Calculated properties

Within r2SCAN, BaAgAuSn2 [I-4m2] is found to have a 400–700 nm absorption cross section per volume of a sphere in water in the small-particle limit of 16 μm²/μm³ and a 700–1350 nm absorption cross section per volume of a sphere in water in the small-particle limit of 9.5 μm²/μm³. TbAl3Cl12 [P3_112] was studied in r2SCAN+rVV10, where its elastic tensor component C11 equals 13.3 GPa, its elastic tensor component C12 equals 8.7 GPa, its elastic tensor component C13 equals 4.4 GPa, its elastic tensor component C33 equals 14.8 GPa, its elastic tensor component C44 equals 2.9 GPa and its elastic tensor component C15 equals -0.2 GPa. K3Ce2YS6 [C2/m] was studied in r2SCAN+rVV10, where its total magnetic moment per atom equals 0.17 μB per atom. C8H24AsInSi2 [P-1] was studied in r2SCAN+rVV10, where its valence-band separation E_v1 − E_v2 equals 0.25 eV. Within r2SCAN, PuPt2Si2 [P4/nmm] is found to have a shortest Pt–Si bond length of 2.40 Å and a shortest Pu–Si bond length of 3.21 Å. Within r2SCAN, Ca4Al6PoO12 [I-43m] is found to have an absolute value of eQV_zz/h at the aluminum nucleus of 4.03 MHz, a maximum aluminum nuclear quadrupole resonance (NQR) frequency of 1.21 MHz, a V_zz(Po) of 0.00 ×10²¹ V/m², a V_zz(O) of 2.33 ×10²¹ V/m², an O quadrupolar asymmetry parameter η_Q of 0.52 and an absolute value of eQV_zz/h at the oxygen nucleus of 1.44 MHz. Within r2SCAN shifted to the HSE06 gap, KGaAs2O7 [P-1] is found to have a direct absorption edge (α = 1 μm⁻¹) of 5.55 eV, a computed E_onset − E_g of 0.49 eV, a direct absorption edge (α = 10 μm⁻¹) of 6.31 eV, a 589 nm absorption coefficient due to k-conserving transitions of 0.00 per μm and a η_max of an ideal 0.5 μm thick solar cell (direct transitions only) of 0.0 %. Within r2SCAN, FePd12In3 [P4/mmm] is found to have a Fe 3d PDOS per atom integrated over occupied states of 6.3, a Fe 3d-band center vs. E_F (occupied states) of -3.99 eV, a Pd 4d PDOS per atom integrated over occupied states of 9.3, a Pd 4d-band center vs. E_F (occupied states) of -2.59 eV, an In 5s PDOS per atom integrated over occupied states of 1.1 and an In 5s-band center vs. E_F (occupied states) of -5.96 eV. Within r2SCAN, La2Ni2Al [Cmmm] is found to have an interband ε_2 at 0.5 eV of 71, an interband ε_2 at 0.75 eV of 40, an interband ε_2 at 1 eV of 36, an interband ε_2 at 1.25 eV of 32, an interband ε_2 at 1.5 eV of 27 and an interband ε_2 at 2 eV of 22. Within r2SCAN, Y2Cu3AgGa4 [P-4m2] is found to have an yttrium 4d density of states at the Fermi energy per eV per yttrium atom of 0.82, a copper 3d density of states at the Fermi energy per eV per copper atom of 0.13, a silver 4d density of states at the Fermi energy per eV per silver atom of 0.091, a gallium 4s density of states at the Fermi energy per eV per gallium atom of 0.045 and a gallium 4p density of states at the Fermi energy per eV per gallium atom of 0.44. Within r2SCAN, Sr2Pt3Al5 [Cmc21] is found to have a plasma frequency ω_p of 3.38 eV, an RMS Fermi velocity of 4.36 ×10⁵ m/s, a product of resistivity and mean free path of 19.9 ×10⁻¹⁶ Ω m², a lowest plasma frequency ω_p of 2.09 eV, an ω_p,max of 4.60 eV and a ρ_0λ along the best axis of 11.0 ×10⁻¹⁶ Ω m². RuRhP [Pnma] was studied in r2SCAN, where its V_zz(P) equals -3.27 ×10²¹ V/m² and its P quadrupolar asymmetry parameter η_Q equals 0.56.